{"formula": "TiRhZn", "sg": "P-3m1", "xc": "TM", "formation enthalpy [eV per atom]": -0.58}
{"formula": "Sc6O", "sg": "P-31m", "case": "-1.5% uniaxial strain along [0001]", "xc": "SevenNet-l3i5 (machine-learned potential)", "average volume per atom [Å³ per atom]": 20.2}